Relaxed structures from a DFT study of Au on Si's site next to interstitial C in Si (Fd-3m)

They can include metastable forms and reference structures, such as a clean host or a free molecule. Learned potentials proposed many of the starting structures, and made any amorphous part.

A periodic cell (AuCSi255, net moment 3 μB), relaxed in r2SCAN:
257
Lattice="-10.8885 10.8885 10.8885 10.8885 -10.8885 10.8885 10.8885 10.8885 -10.8885" pbc="T T T"
Si 12.239 9.524 -6.832
Si 9.495 12.254 -6.841
Si 13.599 8.155 -5.479
Si 10.845 10.884 -5.503
Si 10.89 5.446 -5.443
Si 5.441 5.473 -5.405
Si 8.165 8.168 -5.446
Si 8.162 13.611 -5.448
Si 5.444 16.315 -5.411
Si 9.537 4.094 -4.067
Si 6.812 6.826 -4.061
Si 12.253 6.809 -4.089
Si 9.529 9.531 -4.092
Si 6.805 12.248 -4.084
Si 4.076 14.957 -4.064
Si 4.085 4.114 -4.039
Si 5.449 2.733 -2.7
Si 10.901 2.734 -2.709
Si 16.331 2.728 -2.725
Si 2.713 5.468 -2.698
Si 8.178 5.457 -2.709
Si 13.617 5.456 -2.722
Si 5.443 8.182 -2.713
Si 10.899 8.174 -2.721
Si 8.171 10.888 -2.725
Si 5.443 13.599 -2.712
Si 4.082 1.366 -1.352
Si 9.54 1.372 -1.351
Si 14.975 1.367 -1.358
Si 20.405 1.362 -1.355
Si 6.816 4.097 -1.351
Si 12.259 4.104 -1.356
Si 9.548 6.815 -1.356
Si 6.811 9.532 -1.358
Si 4.077 12.24 -1.359
Si 6.805 14.962 -1.355
Si 4.074 17.684 -1.355
Si 4.082 6.825 -1.348
Si 5.451 0.008 0.003
Si 10.901 0.004 0.003
Si 16.326 0 -0.002
Si 21.768 -0.002 0
Si 2.717 2.731 0.001
Si 13.617 2.735 -0.001
Si 8.201 2.757 0.006
Si 5.448 5.457 0.003
Si 10.978 5.534 0.018
Si 2.714 8.184 0.002
Si 8.178 8.173 -0.001
Si 5.443 10.883 -0.002
Si 2.711 13.6 -0.003
Si 5.441 16.324 0
Si 2.708 19.042 0.003
Si 12.434 6.991 1.232
Si 9.581 4.138 1.35
Si 14.976 -1.362 1.366
Si 1.354 1.364 1.354
Si 6.824 1.381 1.351
Si 12.259 1.371 1.36
Si 17.677 1.368 1.352
Si 4.082 4.093 1.355
Si 14.972 4.102 1.36
Si 1.349 6.821 1.354
Si 6.814 6.815 1.36
Si 4.081 9.532 1.366
Si 9.546 9.528 1.36
Si 1.35 12.245 1.363
Si 6.812 12.233 1.352
Si 4.078 14.959 1.353
Si 1.336 17.669 1.352
Si 2.717 0.001 2.707
Si 8.175 0.007 2.709
Si 13.614 0.003 2.72
Si 19.031 -0.001 2.701
Si -0.009 2.728 2.711
Si 5.45 2.731 2.709
Si 10.901 2.741 2.714
Si 16.325 2.732 2.721
Si -2.728 5.452 2.727
Si 2.717 5.461 2.706
Si 8.185 5.457 2.714
Si 13.61 5.505 2.678
Si -0.016 8.174 2.72
Si 5.447 8.171 2.72
Si 10.948 8.166 2.678
Si 2.715 10.888 2.725
Si 8.176 10.882 2.721
Si -0.005 13.607 2.729
Si 5.443 13.587 2.701
Si -2.727 16.329 2.729
Si 2.714 16.322 2.708
Si -0.011 19.048 2.708
Si -2.664 10.881 2.823
Si 6.809 14.94 4.048
Si 14.971 -4.088 4.087
Si 6.809 -1.361 4.058
Si 12.254 -1.361 4.075
Si 17.689 -1.361 4.082
Si 4.083 1.365 4.058
Si 9.535 1.371 4.067
Si 14.968 1.368 4.084
Si 1.355 4.1 4.058
Si 6.814 4.092 4.067
Si 12.261 4.117 4.056
Si 17.686 4.088 4.087
Si -1.363 6.81 4.092
Si 4.082 6.81 4.075
Si 9.561 6.817 4.057
Si 14.96 6.776 4.132
Si 1.355 9.527 4.087
Si 6.812 9.525 4.084
Si 12.22 9.516 4.131
Si 4.083 12.245 4.082
Si 9.531 12.243 4.087
Si -1.318 12.261 4.143
Si -4.072 15.015 4.142
Si 1.359 14.972 4.082
Si -1.361 17.692 4.081
Si 4.079 17.684 4.056
Si -4.023 9.524 4.184
Si 10.888 -5.442 5.442
Si 8.183 -2.725 5.402
Si 13.608 -2.722 5.442
Si 5.437 -0.006 5.413
Si 10.89 0.003 5.427
Si 16.33 0.003 5.443
Si 2.719 2.739 5.402
Si 8.168 2.725 5.426
Si 13.604 2.739 5.434
Si 0.002 5.445 5.442
Si 5.446 5.447 5.427
Si 10.891 5.447 5.438
Si 2.721 8.164 5.442
Si 8.182 8.16 5.434
Si 5.446 10.886 5.443
Si 2.723 13.61 5.443
Si 8.166 13.607 5.441
Si 5.439 16.29 5.386
Si -2.682 8.151 5.515
Si 13.609 8.165 5.473
Si -5.439 10.894 5.485
Si 0.028 10.886 5.484
Si 10.87 10.889 5.477
Si -2.713 13.62 5.472
Si 6.834 -4.15 6.696
Si 1.293 1.391 6.696
Si 12.244 -4.078 6.808
Si 4.069 -1.374 6.756
Si 9.528 -1.363 6.78
Si 14.968 -1.358 6.803
Si 6.799 1.355 6.768
Si 12.237 1.369 6.796
Si -1.365 4.086 6.802
Si 4.08 4.084 6.78
Si 9.523 4.08 6.797
Si -4.083 6.796 6.833
Si 1.366 6.8 6.808
Si 6.812 6.794 6.796
Si 12.241 6.798 6.818
Si -6.807 9.527 6.829
Si -1.331 9.53 6.85
Si 4.085 9.524 6.803
Si 9.512 9.521 6.825
Si 6.803 12.25 6.805
Si -4.074 12.259 6.833
Si 1.381 12.257 6.827
Si 4.086 14.974 6.797
Si 5.453 -2.831 8.015
Si 2.612 0.01 8.015
Si 8.152 -0.007 8.127
Si 5.436 2.708 8.127
Si 10.878 -8.163 8.18
Si 8.164 -5.443 8.15
Si 10.877 -2.715 8.162
Si 13.602 0.006 8.157
Si 0 2.72 8.15
Si 10.859 2.707 8.17
Si -2.72 5.435 8.18
Si 2.728 5.433 8.162
Si 8.151 5.416 8.17
Si 13.596 5.432 8.178
Si -5.447 8.162 8.184
Si 0.023 8.158 8.191
Si 5.449 8.159 8.157
Si 10.875 8.153 8.178
Si -8.171 10.887 8.184
Si -2.712 10.893 8.188
Si 2.737 10.888 8.176
Si 8.154 10.888 8.176
Si 6.801 -1.487 9.352
Si 3.956 1.358 9.351
Si 6.807 -6.798 9.52
Si 12.239 -6.795 9.535
Si 4.115 -4.075 9.482
Si 9.507 -4.069 9.525
Si 12.239 -1.352 9.521
Si 1.368 -1.328 9.482
Si 9.486 1.339 9.533
Si -1.355 1.363 9.52
Si 6.782 4.043 9.533
Si 1.374 4.063 9.525
Si 12.227 4.065 9.53
Si -1.351 6.796 9.535
Si 4.091 6.795 9.521
Si 9.509 6.783 9.53
Si -4.079 9.527 9.536
Si 1.38 9.527 9.541
Si 6.795 9.522 9.529
Si 12.239 9.519 9.533
Si 4.94 -0.503 10.354
Si 8.159 -8.161 10.889
Si 5.438 -5.431 10.878
Si 10.872 -5.431 10.886
Si 8.131 -2.705 10.882
Au 3.121 -2.322 10.932
Si 0.013 -0.006 10.878
Si 10.873 -0.001 10.888
Si 8.072 2.628 10.919
Si -2.717 2.715 10.889
Si 2.738 2.687 10.882
Si 0.013 5.429 10.886
Si 5.443 5.43 10.888
Si 10.848 5.405 10.895
Si -2.715 8.162 10.889
Si 2.739 8.159 10.89
Si 8.155 8.156 10.886
C 5.527 0.083 11.977
Si 9.518 -6.796 12.248
Si -1.353 4.074 12.248
Si -4.081 6.798 12.242
Si 1.376 6.794 12.242
Si -6.808 9.525 12.241
Si -1.352 9.527 12.244
Si 9.514 9.523 12.241
Si 6.795 -4.077 12.253
Si 9.504 -1.347 12.253
Si 1.366 1.352 12.253
Si 9.471 4.028 12.253
Si 4.096 4.06 12.252
Si 6.8 6.795 12.252
Si 6.763 1.319 12.454
Si 4.341 -1.102 12.703
Si 0.007 2.717 13.616
Si -2.718 5.436 13.599
Si 2.729 5.429 13.609
Si -5.444 8.162 13.596
Si 0.016 8.162 13.594
Si 5.443 8.16 13.614
Si 5.436 2.78 13.711
Si 5.53 -2.787 13.765
Si 2.656 0.087 13.765
Si -1.345 6.8 14.947
Si 1.365 4.082 14.981
Si 4.079 1.422 15.073
Si 2.706 2.763 16.403
Si 1.351 1.362 17.721
Si -1.359 4.08 17.69

A periodic cell (AuCSi255, net moment 3 μB), relaxed in HSE06:
257
Lattice="-10.8781 10.8781 10.8781 10.8781 -10.8781 10.8781 10.8781 10.8781 -10.8781" pbc="T T T"
Si 9.519 6.799 -6.799
Si 12.229 9.515 -6.824
Si 9.486 12.243 -6.833
Si 6.792 14.962 -6.793
Si 13.587 8.149 -5.471
Si 10.834 10.873 -5.497
Si 10.88 5.441 -5.438
Si 5.436 5.469 -5.398
Si 8.158 8.161 -5.439
Si 8.155 13.598 -5.441
Si 5.439 16.3 -5.406
Si 9.528 4.089 -4.062
Si 6.805 6.82 -4.056
Si 12.241 6.803 -4.085
Si 9.521 9.522 -4.086
Si 6.799 12.237 -4.078
Si 4.073 14.944 -4.059
Si 4.082 4.111 -4.033
Si 5.444 2.73 -2.698
Si 10.89 2.73 -2.706
Si 16.316 2.725 -2.721
Si 13.602 5.448 -2.719
Si 2.711 5.463 -2.694
Si 8.169 5.451 -2.706
Si 5.438 8.174 -2.709
Si 10.887 8.163 -2.719
Si 8.164 10.878 -2.721
Si 5.439 13.586 -2.709
Si 2.706 16.305 -2.707
Si 14.962 1.366 -1.355
Si 20.387 1.361 -1.353
Si 1.35 4.09 -1.351
Si 12.246 4.099 -1.354
Si 9.537 6.807 -1.353
Si 6.805 9.523 -1.356
Si 4.074 12.229 -1.357
Si 6.799 14.948 -1.353
Si 4.071 17.668 -1.353
Si 4.078 1.364 -1.35
Si 9.531 1.371 -1.349
Si 6.809 4.092 -1.349
Si 4.079 6.818 -1.345
Si 5.447 0.008 0.004
Si 10.89 0.005 0.004
Si 16.311 0 -0.001
Si 21.748 -0.002 0.001
Si 2.715 2.728 0.002
Si 13.604 2.732 0
Si 8.193 2.755 0.007
Si 5.443 5.451 0.004
Si 10.966 5.527 0.017
Si 2.712 8.176 0.003
Si 8.171 8.165 0
Si 5.439 10.872 -0.001
Si 2.71 13.588 -0.002
Si 5.437 16.31 0.001
Si 2.707 19.025 0.004
Si 12.42 6.981 1.228
Si 9.572 4.134 1.35
Si 14.962 -1.361 1.366
Si 1.353 1.363 1.354
Si 6.819 1.38 1.351
Si 12.247 1.37 1.36
Si 17.66 1.367 1.352
Si 4.079 4.089 1.356
Si 14.957 4.097 1.361
Si 1.349 6.814 1.354
Si 6.808 6.808 1.36
Si 4.078 9.523 1.366
Si 9.536 9.518 1.361
Si 1.35 12.234 1.363
Si 6.806 12.222 1.352
Si 4.075 14.946 1.353
Si 1.336 17.654 1.352
Si 16.316 -2.725 2.724
Si 2.716 0.001 2.706
Si 8.167 0.007 2.708
Si 13.601 0.004 2.719
Si 19.013 -0.001 2.699
Si -0.008 2.725 2.71
Si 5.446 2.729 2.708
Si 10.891 2.739 2.713
Si 16.31 2.729 2.72
Si -2.724 5.446 2.727
Si 2.715 5.455 2.705
Si 8.177 5.452 2.713
Si 13.596 5.5 2.675
Si -0.015 8.166 2.719
Si 5.442 8.163 2.719
Si 10.939 8.157 2.675
Si 2.714 10.878 2.724
Si 8.168 10.872 2.72
Si -0.003 13.595 2.728
Si 5.438 13.575 2.699
Si -2.723 16.314 2.728
Si 2.713 16.308 2.707
Si -0.01 19.031 2.707
Si -2.66 10.872 2.821
Si 6.803 14.926 4.045
Si 14.957 -4.084 4.084
Si 6.803 -1.359 4.057
Si 12.242 -1.36 4.072
Si 17.673 -1.359 4.079
Si 4.08 1.364 4.057
Si 9.527 1.37 4.064
Si 14.954 1.367 4.082
Si 1.355 4.096 4.057
Si 6.808 4.088 4.064
Si 12.25 4.114 4.053
Si -1.361 6.804 4.09
Si 4.079 6.804 4.072
Si 9.552 6.812 4.053
Si 14.945 6.771 4.127
Si 1.355 9.518 4.084
Si 6.805 9.516 4.082
Si 12.209 9.506 4.127
Si -1.315 12.25 4.14
Si 4.08 12.234 4.079
Si 9.522 12.232 4.085
Si -4.068 15.003 4.14
Si 1.359 14.959 4.079
Si 4.076 17.668 4.054
Si -4.017 9.515 4.18
Si 10.878 -5.436 5.439
Si 8.175 -2.722 5.399
Si 13.595 -2.719 5.438
Si 5.433 -0.006 5.411
Si 10.88 0.003 5.424
Si 16.315 0.003 5.439
Si 2.717 2.736 5.399
Si 8.161 2.722 5.422
Si 13.591 2.737 5.43
Si 0.002 5.44 5.439
Si 5.442 5.442 5.424
Si 10.881 5.442 5.433
Si 2.719 8.157 5.438
Si 8.175 8.153 5.43
Si 5.441 10.876 5.439
Si 2.721 13.597 5.439
Si 8.159 13.594 5.437
Si 5.434 16.274 5.381
Si -2.678 8.144 5.511
Si -5.434 10.884 5.478
Si 0.029 10.876 5.48
Si 10.861 10.878 5.472
Si -2.711 13.607 5.467
Si 6.827 -4.147 6.69
Si 1.292 1.389 6.69
Si 12.233 -4.074 6.802
Si 4.067 -1.372 6.755
Si 9.519 -1.361 6.776
Si 14.955 -1.357 6.798
Si 6.793 1.355 6.764
Si 12.226 1.368 6.791
Si -1.363 4.083 6.797
Si 4.077 4.08 6.776
Si 9.515 4.076 6.791
Si -4.079 6.79 6.827
Si 1.365 6.795 6.802
Si 6.807 6.788 6.791
Si 12.231 6.792 6.812
Si -6.799 9.518 6.823
Si -1.329 9.522 6.845
Si 4.082 9.516 6.798
Si 9.504 9.513 6.819
Si -4.071 12.247 6.826
Si 1.38 12.245 6.822
Si 6.797 12.239 6.8
Si 4.083 14.96 6.792
Si 5.449 -2.828 8.01
Si 2.61 0.011 8.01
Si 8.156 -5.438 8.144
Si 8.144 -0.007 8.122
Si 13.59 0.006 8.15
Si 0.001 2.718 8.144
Si 5.432 2.706 8.122
Si 5.445 8.152 8.15
Si 10.869 -8.155 8.173
Si 10.868 -2.712 8.156
Si 10.85 2.705 8.163
Si -2.717 5.43 8.173
Si 2.726 5.429 8.156
Si 8.144 5.412 8.163
Si 10.866 8.146 8.171
Si -5.441 8.155 8.177
Si 0.024 8.151 8.185
Si -8.163 10.877 8.177
Si -2.71 10.883 8.18
Si 2.734 10.878 8.169
Si 8.147 10.878 8.169
Si 6.796 -1.488 9.346
Si 3.95 1.357 9.346
Si 6.801 -6.792 9.512
Si 4.114 -4.078 9.472
Si 9.499 -4.065 9.517
Si 12.228 -1.351 9.513
Si 1.361 -1.325 9.472
Si 9.479 1.338 9.525
Si -1.353 1.362 9.512
Si 6.777 4.041 9.525
Si 1.373 4.061 9.517
Si 12.216 4.062 9.522
Si -1.35 6.79 9.527
Si 4.088 6.79 9.513
Si 9.501 6.778 9.522
Si -4.075 9.518 9.528
Si 1.379 9.519 9.533
Si 6.789 9.514 9.521
Si 12.228 9.51 9.525
Si 4.937 -0.501 10.346
Si 8.151 -8.153 10.88
Si 5.434 -5.428 10.871
Si 10.863 -5.426 10.877
Si 8.125 -2.703 10.874
Au 3.123 -2.316 10.928
Si 0.01 -0.005 10.871
Si 10.864 0 10.879
Si 8.07 2.632 10.91
Si -2.714 2.713 10.88
Si 2.735 2.687 10.874
Si 0.013 5.425 10.877
Si 5.438 5.426 10.879
Si 10.84 5.402 10.886
Si 8.148 8.149 10.876
Si -2.712 8.155 10.88
Si 2.737 8.152 10.881
C 5.531 0.092 11.963
Si 9.51 -6.79 12.238
Si 6.792 -4.075 12.242
Si 9.497 -1.346 12.242
Si 1.363 1.353 12.242
Si 9.466 4.028 12.242
Si -1.351 4.071 12.238
Si 4.092 4.058 12.242
Si -4.077 6.793 12.232
Si 1.374 6.788 12.232
Si 6.794 6.79 12.241
Si -6.801 9.517 12.231
Si -1.35 9.519 12.234
Si 9.506 9.514 12.231
Si 6.766 1.328 12.444
Si 4.351 -1.088 12.702
Si 0.006 2.716 13.605
Si -2.715 5.432 13.588
Si 2.726 5.425 13.597
Si -5.438 8.155 13.584
Si 0.016 8.155 13.583
Si 5.432 2.78 13.699
Si 5.528 -2.787 13.751
Si 2.652 0.089 13.751
Si -1.344 6.794 14.935
Si 1.364 4.079 14.968
Si 4.075 1.422 15.058
Si 2.718 -2.72 16.346
Si 2.704 2.761 16.389
Si 1.35 1.361 17.705
Si -1.357 4.077 17.675
